{"compound": "WSeTe", "system": "sheet, two monolayers in the same orientation, selenium above tellurium", "method": "DFT (LDA)", "theoretical smallest direct gap [eV]": 0.998}
{"compound": "SnS2", "system": "sheet", "method": "MS2", "theoretical smallest direct gap [eV]": 2.230}